Computed values

interface of Si0.75Ge0.25 with Si on Si0.75Ge0.25(110)
functional: HSE06 + SOC
CBO (Si − Si0.75Ge0.25): -0.135 eV
VBO (Si0.75Ge0.25 − Si): 0.152 eV
computed Eg(Si0.75Ge0.25): 1.04 eV
computed Eg(Si): 1.05 eV
experiment: the interface of Si with Si0.75Ge0.25: conduction band offset 0 eV (in size, film, strained, on unstrained Si (y = 0), error 60 meV, in situ x-ray photoemission); the interface of Si0.75Ge0.25 with Si: valence band offset 0.13 eV (Si0.75Ge0.25's edge is the higher)

interface of In0.8125Al0.1875P with In0.875Al0.0625Ga0.0625P on InP(001)
functional: HSE06 + SOC
CBO (In0.875Al0.0625Ga0.0625P − In0.8125Al0.1875P): -0.174 eV
VBO (In0.8125Al0.1875P − In0.875Al0.0625Ga0.0625P): -0.0458 eV
computed Eg(In0.8125Al0.1875P): 1.68 eV
computed Eg(In0.875Al0.0625Ga0.0625P): 1.46 eV

interface of In0.8125Ga0.1875As0.0625P0.9375 with In0.6875Ga0.3125As0.5P0.5 on InP(001)
functional: HSE06 + SOC
CBO (In0.6875Ga0.3125As0.5P0.5 − In0.8125Ga0.1875As0.0625P0.9375): -0.186 eV
VBO (In0.8125Ga0.1875As0.0625P0.9375 − In0.6875Ga0.3125As0.5P0.5): -0.186 eV
computed Eg(In0.8125Ga0.1875As0.0625P0.9375): 1.32 eV
computed Eg(In0.6875Ga0.3125As0.5P0.5): 0.945 eV

interface of Ge with Al0.0625Ga0.9375As0.375P0.625 on GaAs(110)
functional: HSE06 + SOC
remark: this method failed a lab check: barrier for electrons
CBO (Al0.0625Ga0.9375As0.375P0.625 − Ge): 0.197 eV

β-Al1.25Ga0.75O3/β-Ga2O3 on β-Al0.5Ga1.5O3(001)
functional: a dielectric-dependent hybrid + SOC
CBO (β-Ga2O3 − β-Al1.25Ga0.75O3): -1.14 eV
computed Eg(β-Al1.25Ga0.75O3): 6.49 eV
computed Eg(β-Ga2O3): 5.15 eV

interface of GaAs with Al0.3125Ga0.6875As0.75P0.25 on GaAs(001)
functional: HSE06 + SOC
CBO (Al0.3125Ga0.6875As0.75P0.25 − GaAs): 0.324 eV
VBO (GaAs − Al0.3125Ga0.6875As0.75P0.25): 0.252 eV
computed Eg(GaAs): 1.30 eV
computed Eg(Al0.3125Ga0.6875As0.75P0.25): 1.88 eV

interface of InAs with InP on In0.5Al0.5As(001)
functional: HSE06 + SOC
CBO (InP − InAs): 0.488 eV
VBO (InAs − InP): 0.584 eV
computed Eg(InAs): 0.318 eV
computed Eg(InP): 1.39 eV
experiment: the interface of InP with InAs: conduction band offset 0.5 eV (InP's edge is the higher)

interface of InAs0.8125P0.1875 with MgSe on CdS0.75Te0.25(110)
functional: HSE06 + SOC
remark: this method failed a lab check: barrier for electrons
CBO (MgSe − InAs0.8125P0.1875): 1.12 eV

InAs/AlAs0.25Sb0.75 on GaSb(110)
functional: HSE06 + SOC
CBO (AlAs0.25Sb0.75 − InAs): 1.32 eV
VBO (InAs − AlAs0.25Sb0.75): -0.116 eV
computed Eg(InAs): 0.253 eV
computed Eg(AlAs0.25Sb0.75): 1.46 eV

interface of MgS with InP on In0.75Ga0.25P(110)
functional: HSE06 + SOC
remark: this method failed a lab check: barrier for electrons
CBO (InP − MgS): -0.744 eV

interface of β-In0.25Ga1.75O3 with β-Al0.75Ga1.25O3 on β-Al0.25Ga1.75O3(010)
functional: a dielectric-dependent hybrid + SOC
CBO (β-Al0.75Ga1.25O3 − β-In0.25Ga1.75O3): 1.04 eV
computed Eg(β-In0.25Ga1.75O3): 4.88 eV
computed Eg(β-Al0.75Ga1.25O3): 5.85 eV

interface of SrSn0.75Ti0.25O3 with Sr0.5Ca0.5Zr0.5Hf0.5O3 on SrSn0.75Ti0.25O3(001)
functional: a dielectric-dependent hybrid + SOC
remark: this method failed a lab check: barrier for electrons
CBO (Sr0.5Ca0.5Zr0.5Hf0.5O3 − SrSn0.75Ti0.25O3): 0.987 eV

interface of GaAs0.5Sb0.5 with Al0.4375Ga0.5625As0.25Sb0.75 on AlAs0.25Sb0.75(001)
functional: HSE06 + SOC
CBO (Al0.4375Ga0.5625As0.25Sb0.75 − GaAs0.5Sb0.5): 0.603 eV
VBO (GaAs0.5Sb0.5 − Al0.4375Ga0.5625As0.25Sb0.75): 0.123 eV
computed Eg(GaAs0.5Sb0.5): 0.409 eV
computed Eg(Al0.4375Ga0.5625As0.25Sb0.75): 1.14 eV

interface of BiScO3 with LaScO3 on LaScO3(001)
functional: a dielectric-dependent hybrid + SOC
remark: this method failed a lab check: barrier for electrons
CBO (LaScO3 − BiScO3): 1.83 eV

interface of Zn0.5625Cd0.4375Se with Zn0.125Mg0.875Se on Zn0.75Cd0.25Se(001)
functional: HSE06 + SOC
CBO (Zn0.125Mg0.875Se − Zn0.5625Cd0.4375Se): 0.746 eV
VBO (Zn0.5625Cd0.4375Se − Zn0.125Mg0.875Se): 0.765 eV
computed Eg(Zn0.5625Cd0.4375Se): 1.79 eV
computed Eg(Zn0.125Mg0.875Se): 3.30 eV

interface of MgS with ZnS0.1875Se0.8125 on GaAs(001)
functional: HSE06 + SOC
CBO (ZnS0.1875Se0.8125 − MgS): -0.552 eV
VBO (MgS − ZnS0.1875Se0.8125): -1.58 eV
computed Eg(MgS): 4.53 eV
computed Eg(ZnS0.1875Se0.8125): 2.40 eV

In0.4375Al0.5625As/In0.9375Al0.0625P on InP(001)
functional: HSE06 + SOC
CBO (In0.9375Al0.0625P − In0.4375Al0.5625As): -0.228 eV
VBO (In0.4375Al0.5625As − In0.9375Al0.0625P): 0.183 eV
computed Eg(In0.4375Al0.5625As): 1.53 eV
computed Eg(In0.9375Al0.0625P): 1.48 eV

interface of Ge with Al0.6875Ga0.3125As on GaAs(110)
functional: HSE06 + SOC
remark: this method failed a lab check: barrier for electrons
CBO (Al0.6875Ga0.3125As − Ge): 0.195 eV

interface of In0.0625Al0.4375Ga0.5Sb with InAs0.25Sb0.75 on In0.25Al0.75Sb(001)
functional: HSE06 + SOC
remark: a layer has next to no gap
CBO (InAs0.25Sb0.75 − In0.0625Al0.4375Ga0.5Sb): -0.775 eV
VBO (In0.0625Al0.4375Ga0.5Sb − InAs0.25Sb0.75): -0.133 eV
computed Eg(In0.0625Al0.4375Ga0.5Sb): 0.909 eV
computed Eg(InAs0.25Sb0.75): 0.000761 eV

interface of CdSe with ZnTe on InP(001)
functional: HSE06 + SOC
CBO (ZnTe − CdSe): 1.61 eV
VBO (CdSe − ZnTe): -0.894 eV
computed Eg(CdSe): 1.30 eV
computed Eg(ZnTe): 2.02 eV
experiment: the interface of ZnTe with CdSe: conduction band offset 1.35 eV (ZnTe's edge is the higher, film); the interface of ZnTe with CdSe (zincblende): valence band offset 0.64 eV (in size, film, type II alignment, x-ray photoelectron spectroscopy)

interface of Si0.6875Ge0.3125 with Si0.375Ge0.625 on Si(110)
functional: HSE06 + SOC
CBO (Si0.375Ge0.625 − Si0.6875Ge0.3125): 0.0637 eV
VBO (Si0.6875Ge0.3125 − Si0.375Ge0.625): -0.336 eV
computed Eg(Si0.6875Ge0.3125): 0.848 eV
computed Eg(Si0.375Ge0.625): 0.575 eV

interface of β-Al0.75In0.25GaO3 with β-Ga2O3 on β-AlGaO3(010)
functional: a dielectric-dependent hybrid + SOC
CBO (β-Ga2O3 − β-Al0.75In0.25GaO3): -0.515 eV
computed Eg(β-Al0.75In0.25GaO3): 5.66 eV
computed Eg(β-Ga2O3): 5.23 eV

KTaO3/SrHf0.75Ti0.25O3 on KTaO3(001)
functional: a dielectric-dependent hybrid + SOC
remark: this method failed a lab check: barrier for electrons
CBO (SrHf0.75Ti0.25O3 − KTaO3): 1.17 eV

interface of In0.25Al0.25Ga0.5As0.75P0.25 with GaAs0.8125P0.1875 on GaAs(001)
functional: HSE06 + SOC
CBO (GaAs0.8125P0.1875 − In0.25Al0.25Ga0.5As0.75P0.25): -0.0765 eV
VBO (In0.25Al0.25Ga0.5As0.75P0.25 − GaAs0.8125P0.1875): -0.112 eV
computed Eg(In0.25Al0.25Ga0.5As0.75P0.25): 1.65 eV
computed Eg(GaAs0.8125P0.1875): 1.46 eV